When W on In's site in InGaZnO4 in P2/m (Ga and Zn ordered in rows, charge +2, spin 1/2, on the In site with 6 O at a mean 2.19 Å, about Ci symmetry, nucleus: W with 6 O at 1.92 to 2.04 Å, part of the defect and with the most spin) is calculated with DFT-HSE06 (remark: transition-metal guests' couplings missed their lab check; sensitive to the k-mesh; much of the isotropic part may be the PAW potential's error; the PAW potential made test molecules' isotropic parts too large; the orbital term is left out, and may be large; the isotropic part lacks core polarization; in a test radical the isotropic part was over 25% off the all-electron value), the principal ¹⁸³W hyperfine value (smallest in size) is -53.0 MHz, the principal ¹⁸³W hyperfine value (middle in size) is -68.9 MHz and the principal ¹⁸³W hyperfine value (largest in size) is -160 MHz.